{"formula": "SnHf3C4", "sg": "#6", "xc": "DFT (r2SCAN)", "DOS within ~0.2 eV of EF [states/eV per atom]": 0.320}
{"formula": "ScTiNi2", "sg": "P4/mmm", "xc": "hybrid DFT (HSE06)", "DOS within ~0.2 eV of EF [states/eV per atom]": 0.572, "mean Fermi velocity ⟨vF⟩ [10⁵ m/s]": 5.647}